Calculated properties

r²SCAN predicts that Ti2Mn4Al3C3 (#15) has a Ti 3d partial density of states at the Fermi level per eV per Ti atom of 0.56, a Mn 3d partial density of states at the Fermi level per eV per Mn atom of 0.69, an Al 3p partial density of states at the Fermi level per eV per Al atom of 0.12 and a C 2p partial density of states at the Fermi level per eV per C atom of 0.11.
r²SCAN predicts that Sc3Mg (#71) has a Sc 3d partial density of states at the Fermi level per eV per Sc atom of 1.00.
r²SCAN predicts that HfV4Mo (#216) has a Hf 5d partial density of states at the Fermi level per eV per Hf atom of 1.08, a V 3d partial density of states at the Fermi level per eV per V atom of 1.55 and a Mo 4d partial density of states at the Fermi level per eV per Mo atom of 0.88.
r²SCAN predicts that Bi6NbO12 (#148) has a Bi 6s partial density of states at the Fermi level per eV per Bi atom of 0.28, a Bi 6p partial density of states at the Fermi level per eV per Bi atom of 0.11, a Nb 4d partial density of states at the Fermi level per eV per Nb atom of 0.074 and an O 2p partial density of states at the Fermi level per eV per O atom of 0.58.
r²SCAN predicts that Sc2GeS (#166) has a Sc 3d partial density of states at the Fermi level per eV per Sc atom of 0.25, a Ge 4s partial density of states at the Fermi level per eV per Ge atom of 0.001, a Ge 4p partial density of states at the Fermi level per eV per Ge atom of 0.22 and a S 3p partial density of states at the Fermi level per eV per S atom of 0.040.
r²SCAN predicts that Er2Au2Sn (#136) has an Er 5d partial density of states at the Fermi level per eV per Er atom of 0.39, an Au 5d partial density of states at the Fermi level per eV per Au atom of 0.034, a Sn 5s partial density of states at the Fermi level per eV per Sn atom of 0.026 and a Sn 5p partial density of states at the Fermi level per eV per Sn atom of 0.24.
r²SCAN+rVV10 gives Y4BiSb2Se (#10) an Y 4d partial density of states at the Fermi level per eV per Y atom of 0.39, a Bi 6s partial density of states at the Fermi level per eV per Bi atom of 0.002, a Bi 6p partial density of states at the Fermi level per eV per Bi atom of 0.078, a Sb 5s partial density of states at the Fermi level per eV per Sb atom of 0.002, a Sb 5p partial density of states at the Fermi level per eV per Sb atom of 0.067 and a Se 4p partial density of states at the Fermi level per eV per Se atom of 0.046.
r²SCAN predicts that V2RuPt (#12) has a V 3d partial density of states at the Fermi level per eV per V atom of 0.53, a Ru 4d partial density of states at the Fermi level per eV per Ru atom of 0.16 and a Pt 5d partial density of states at the Fermi level per eV per Pt atom of 0.11.
r²SCAN predicts that Nb2FeB2 (#65) has a Nb 4d partial density of states at the Fermi level per eV per Nb atom of 0.35, a Fe 3d partial density of states at the Fermi level per eV per Fe atom of 0.73 and a B 2p partial density of states at the Fermi level per eV per B atom of 0.051.
r²SCAN predicts that Pd4Cu3Al2 (P-3m1) has a Pd 4d partial density of states at the Fermi level per eV per Pd atom of 0.11, a Cu 3d partial density of states at the Fermi level per eV per Cu atom of 0.077 and an Al 3p partial density of states at the Fermi level per eV per Al atom of 0.27.
r²SCAN predicts that YbYAgS3 (#12) has an Ag 4d partial density of states at the Fermi level per eV per Ag atom of 0.002, an Yb 5d partial density of states at the Fermi level per eV per Yb atom of 0.007, an Yb 4f partial density of states at the Fermi level per eV per Yb atom of 2.39, an Y 4d partial density of states at the Fermi level per eV per Y atom of 0.011 and a S 3p partial density of states at the Fermi level per eV per S atom of 0.006.
r²SCAN predicts that Sc4CuAu2Ga (#166) has a Sc 3d partial density of states at the Fermi level per eV per Sc atom of 0.76, a Cu 3d partial density of states at the Fermi level per eV per Cu atom of 0.089, an Au 5d partial density of states at the Fermi level per eV per Au atom of 0.11, a Ga 4s partial density of states at the Fermi level per eV per Ga atom of 0.026 and a Ga 4p partial density of states at the Fermi level per eV per Ga atom of 0.31.
r²SCAN gives LiSr4Ag3 (#25) a Sr 4d partial density of states at the Fermi level per eV per Sr atom of 0.74 and an Ag 4d partial density of states at the Fermi level per eV per Ag atom of 0.026.
r²SCAN gives LaY2Co9 (#166) a La 5d partial density of states at the Fermi level per eV per La atom of 0.41, a La 4f partial density of states at the Fermi level per eV per La atom of 0.13, an Y 4d partial density of states at the Fermi level per eV per Y atom of 0.42 and a Co 3d partial density of states at the Fermi level per eV per Co atom of 0.84.
r²SCAN predicts that La5Si2B8 (P4/mbm) has a La 5d partial density of states at the Fermi level per eV per La atom of 0.52, a La 4f partial density of states at the Fermi level per eV per La atom of 0.084, a Si 3p partial density of states at the Fermi level per eV per Si atom of 0.42 and a B 2p partial density of states at the Fermi level per eV per B atom of 0.15.
r²SCAN gives FePd2Pt6 (#136) a Fe 3d partial density of states at the Fermi level per eV per Fe atom of 0.25, a Pd 4d partial density of states at the Fermi level per eV per Pd atom of 0.78 and a Pt 5d partial density of states at the Fermi level per eV per Pt atom of 0.85.
r²SCAN predicts that Ni7IrZn4 (#2) has a Ni 3d partial density of states at the Fermi level per eV per Ni atom of 0.92, an Ir 5d partial density of states at the Fermi level per eV per Ir atom of 1.20 and a Zn 3d partial density of states at the Fermi level per eV per Zn atom of 0.014.
r²SCAN gives Ba3LaIn4 (P4/mmm) a Ba 5d partial density of states at the Fermi level per eV per Ba atom of 0.33, a La 5d partial density of states at the Fermi level per eV per La atom of 0.61, a La 4f partial density of states at the Fermi level per eV per La atom of 0.064, an In 5s partial density of states at the Fermi level per eV per In atom of 0.029 and an In 5p partial density of states at the Fermi level per eV per In atom of 0.40.
r²SCAN gives LaUBe26 (#209) a La 5d partial density of states at the Fermi level per eV per La atom of 0.52, a La 4f partial density of states at the Fermi level per eV per La atom of 0.040, a U 6d partial density of states at the Fermi level per eV per U atom of 0.48 and a U 5f partial density of states at the Fermi level per eV per U atom of 1.04.
r²SCAN gives Ni2GaGe2 (#59) a Ni 3d partial density of states at the Fermi level per eV per Ni atom of 0.32, a Ga 4s partial density of states at the Fermi level per eV per Ga atom of 0.076, a Ga 4p partial density of states at the Fermi level per eV per Ga atom of 0.13, a Ge 4s partial density of states at the Fermi level per eV per Ge atom of 0.085 and a Ge 4p partial density of states at the Fermi level per eV per Ge atom of 0.18.
r²SCAN gives La3Cu4 (#63) a La 5d partial density of states at the Fermi level per eV per La atom of 1.19, a La 4f partial density of states at the Fermi level per eV per La atom of 0.14 and a Cu 3d partial density of states at the Fermi level per eV per Cu atom of 0.10.
r²SCAN gives Zr2Ir12Si7 (#147) a Zr 4d partial density of states at the Fermi level per eV per Zr atom of 0.12, an Ir 5d partial density of states at the Fermi level per eV per Ir atom of 0.16 and a Si 3p partial density of states at the Fermi level per eV per Si atom of 0.050.
r²SCAN predicts that Nb4GaB (P4/mcc) has a Nb 4d partial density of states at the Fermi level per eV per Nb atom of 0.79, a Ga 4s partial density of states at the Fermi level per eV per Ga atom of 0.010, a Ga 4p partial density of states at the Fermi level per eV per Ga atom of 0.14 and a B 2p partial density of states at the Fermi level per eV per B atom of 0.13.
r²SCAN predicts that Hf3RhPd2Al3 (P-62m) has a Hf 5d partial density of states at the Fermi level per eV per Hf atom of 0.92, a Rh 4d partial density of states at the Fermi level per eV per Rh atom of 0.36, a Pd 4d partial density of states at the Fermi level per eV per Pd atom of 0.21 and an Al 3p partial density of states at the Fermi level per eV per Al atom of 0.50.